Simulation summary

Task: estimate the PBEsol on r2SCAN geometries result for interstitial Co diffusion in TaC (space group Fm-3m) (remark: not checked against measurements).
Answer: activation energy for migration in three dimensions 2.55 eV and formation energy of the highest transition state for Co migration, referenced to bulk Co 7.04 eV

Q: What does r2SCAN meta-GGA give for a lattice vacancy in Ru (space group P63/mmc) (remark: this method missed its lab check on diffusion in compounds, but not in pure metals)?
A: The migration barrier in the basal plane is 2.39 eV, the basal-plane diffusion activation energy Q, E_f + Em is 5.27 eV, the migration barrier along c is 2.39 eV and the Q∥c, sum of defect formation energy and migration barrier is 5.27 eV.

Task: estimate the RPBE result for a surface vacancy in fcc Al(110) (ideal cut) (remark: the same calculation in r2SCAN missed its lab check on pure metals' adatoms; this ideal face wouldn't be stable in equilibrium).
Answer: hopping barrier along [-110] 0.50 eV and diffusion barrier Em perpendicular to [-110] 0.50 eV

Q: What does DFT (PBEsol) give for the Al adatom on Al-terminated L10 TiAl(100) (ideal cut, lowest-energy termination) (remark: the same calculation in r2SCAN missed its lab check on pure metals' adatoms)?
A: The hopping barrier along [010] is 0.08 eV, the activation energy Q for [010] diffusion, formation plus migration, at exact stoichiometry and 300 °C is 0.98 eV, the diffusion barrier Em perpendicular to [010] is 0.23 eV and the E_f + Em, diffusion ⊥ [010], stoichiometric, 300 °C is 1.13 eV.

Q: What does RPBE on r2SCAN geometries give for vacancy-assisted diffusion of substitutional Si on N sites in AlTiN2 (space group I41/amd) (an ordered alloy) (remark: not checked against measurements; activation energies built on it missed their lab check)?
A: The activation energy for migration in three dimensions is 3.09 eV and the maximum saddle-point energy of the dopant-moving jumps, with the lowest dopant–vacancy pair as zero is 1.15 eV.

Q: What does RPBE give for diffusion of the Si self-interstitial along the coincidence interface of C54 TiSi2(001) with Ru(0001) (matched at 1:3 surface cells, rotated by 29.9°, Ru strained by 2% and 1.4%, with a the shortest axis and c the longest) (remark: the same calculation in r2SCAN missed its lab check; an idealized interface)?
A: The migration barrier Em, [110] direction is 0.12 eV, the in-plane diffusion barrier ⊥ [110] is 0.12 eV, the lowest activation energy for migration along the boundary minus that in the bulk is 0.03 eV and the migration barrier in the easiest direction minus the bulk's, plus the segregation energy is -0.33 eV.

Q: What does r2SCAN meta-GGA give for an Al-site vacancy in AlPd (space group P213) (remark: this method missed its lab check on diffusion in compounds)?
A: The activation energy for migration is 1.02 eV and the Q (formation plus migration), stoichiometric crystal at 300 °C is 2.81 eV.

Task: estimate the HSE06 hybrid DFT result for interstitial In diffusion in Ge (path: the lowest for long-range travel, charge +1).
Answer: activation energy for migration 1.31 eV

Task: estimate the HSE06 hybrid DFT result for K migration by the interstitial mechanism in wurtzite GaN (space group P63mc) (path: the lowest for long-range travel within one plane, charge +1) (remark: not checked against measurements).
Answer: activation energy for migration 0.51 eV, volume of migration, defined as +∂Em/∂p -0.2 Å³, ∂Em/∂ε_biax in the (001) plane, tensile strain positive -112 meV/%, smallest signed change in migration barrier per unit tensile strain over all orientations, uniaxial stress along [100] -42 meV/% and upper limit over orientations of the slope of hopping barrier versus tensile strain, uniaxial loading along [100] -30 meV/%

Task: estimate the DFT (PBEsol) result for diffusion of the Al interstitial or interstitialcy along the Σ19 (331)[1-10] symmetric tilt grain boundary in diamond-cubic Si (charge +1) (remark: not checked against measurements; no finite-size charge correction).
Answer: migration barrier Em, [1-10] direction 0.67 eV and migration barrier Em, [11-6] direction 1.77 eV

Q: What does r2SCAN meta-GGA give for V_Ni-V_Si divacancy in NiSi (space group Pnma) (remark: this method missed its lab check on diffusion in compounds; a lower path may exist)?
A: The migration barrier along c is 1.13 eV and the activation energy for diffusion along c (formation + migration), stoichiometric crystal at 300 °C is 3.51 eV.

Task: estimate the RPBE result for the Ni adatom on Ni/Si-terminated L12 Ni3Si(111) (ideal cut) (remark: the same calculation in r2SCAN missed its lab check on pure metals' adatoms; a lower path may exist; uses lower magnetic states in which it wasn't relaxed).
Answer: hopping barrier 0.29 eV and Ea of diffusion, formation energy included, stoichiometric crystal at 300 °C 1.31 eV

Q: What does optB86b-vdW on r2SCAN geometries give for vacancy-assisted Si migration in AlTi2N (space group P63/mmc) (on Al's site, paired with a vacancy of Al) (remark: not checked against measurements; activation energies built on it missed their lab check)?
A: The migration energy in the (001) plane is 0.77 eV and the maximum saddle-point energy of the dopant-moving jumps, with the lowest dopant–vacancy pair as zero is 0.62 eV.

Task: estimate the RPBE result for diffusion of the interstitial H in bulk C11b WSi2 (remark: not checked against measurements).
Answer: diffusion barrier 0.31 eV

Task: estimate the RPBE result for the Si adatom on Ca/Si-terminated R-3m CaSi2(10-11) (ideal cut, lowest-energy termination) (remark: the same calculation in r2SCAN missed its lab check on pure metals' adatoms; uses lower magnetic states in which it wasn't relaxed; this ideal face wouldn't be stable in equilibrium).
Answer: hopping barrier along [010] 1.26 eV

Task: estimate the DFT (PBEsol) result for the Co adatom on Si-terminated fluorite CoSi2(311) (ideal cut, lowest-energy termination) (remark: the same calculation in r2SCAN missed its lab check on pure metals' adatoms; its lowest form is Si vacancy plus Si adatom plus Co adatom; this ideal face wouldn't be stable in equilibrium).
Answer: hopping barrier along [0-11] 1.50 eV, activation energy Q for [0-11] diffusion, formation plus migration, at exact stoichiometry and 300 °C 2.09 eV, hopping barrier along [0-11] measured from the deepest metastable state on the hop path 1.49 eV and TS energy along [0-11] relative to the unreconstructed defect 1.50 eV

Task: estimate the HSE06 on r2SCAN geometries result for interstitial Ni diffusion in TiC (space group Fm-3m) (remark: not checked against measurements; a hybrid on so coarse a k-mesh is unreliable in a metal).
Answer: activation energy for migration in three dimensions 1.63 eV

Task: estimate the HSE06 hybrid DFT result for interstitial Zn diffusion in ZrHfO4 (space group Pc) (an ordered alloy, path: the lowest for long-range travel along one line, charge +2) (remark: not checked against measurements).
Answer: activation energy for migration 1.71 eV

Q: What does r2SCAN meta-GGA give for vacancy-assisted Cu migration in W (space group Im-3m) (on W's site, paired with a vacancy of W) (remark: not checked against measurements)?
A: The activation energy for migration in three dimensions is 1.94 eV, the maximum saddle-point energy of the dopant-moving jumps, with the lowest dopant–vacancy pair as zero is 0.58 eV and the vacancy–solute binding energy, positive for attraction is 0.26 eV.

Task: estimate the r2SCAN meta-GGA result for interstitial Mo diffusion in W2C (space group P-31m) (remark: not checked against measurements).
Answer: migration energy in the (001) plane 0.87 eV, activation energy for migration in three dimensions 1.13 eV and formation energy of the highest transition state for Mo migration, referenced to bulk Mo 6.74 eV

Task: estimate the r2SCAN meta-GGA result for interstitial Zr diffusion in AlN (path: the lowest for long-range travel within one plane, charge +2) (remark: not checked against measurements).
Answer: activation energy for migration 2.10 eV, volume of migration, defined as +∂Em/∂p -2.6 Å³, ∂Em/∂ε_biax in the (001) plane, tensile strain positive 43 meV/%, smallest signed change in migration barrier per unit tensile strain over all orientations, uniaxial stress along [100] -12 meV/% and upper limit over orientations of the slope of hopping barrier versus tensile strain, uniaxial loading along [100] 50 meV/%

Q: What does optB86b-vdW on r2SCAN geometries give for Ge migration by the vacancy mechanism in TaSi2 (space group P6222) (on Si's site, paired with a vacancy of Si) (remark: not checked against measurements; activation energies built on it missed their lab check)?
A: The migration energy in the (001) plane is 0.85 eV, the upper bound on the 3D migration barrier is 0.86 eV and the maximum saddle-point energy of the dopant-moving jumps, with the lowest dopant–vacancy pair as zero is 0.44 eV.

Q: What does r2SCAN meta-GGA give for Pt vacancy in Pt2Al3 (space group P-3m1) (remark: this method missed its lab check on diffusion in compounds)?
A: The migration barrier in the basal plane is 2.64 eV and the Q⊥c (formation plus migration), stoichiometric crystal at 300 °C is 4.28 eV.

Task: estimate the r2SCAN meta-GGA result for diffusion of the Ir self-interstitial along the coincidence interface of IrAl(110) with Ta-terminated WC-type TaN(0001) (matched at 9:16 surface cells, rotated by 5.9°, TaN strained by -0.4% and -4.2%) (remark: this method missed its lab check; an idealized interface; a path might leave an antisite behind; may depend on the cell's width).
Answer: migration barrier Em, [001] direction 1.74 eV, migration barrier Em, [1-10] direction 1.74 eV, lowest activation energy for migration along the boundary minus that in the bulk 1.08 eV and migration barrier in the easiest direction minus the bulk's, plus the segregation energy -2.81 eV